Computed values

Dissolved Zr in titanium diboride (P6/mmm) (rich limits set by the pure elements or spontaneous vacancies, ignoring other compounds) was studied in optB86b-vdW on r2SCAN geometries (remark: the same calculation in r2SCAN missed its lab check; may not be converged with the cell's size; this route is in doubt), where its equilibrium activation energy for diffusion by the Ti vacancy mechanism, relative to its most stable site (Ti-rich limit) equals 11.50 eV and its equilibrium activation energy Q for diffusion via Ti vacancies in the B-rich limit, measured from its lowest-energy site equals 8.21 eV.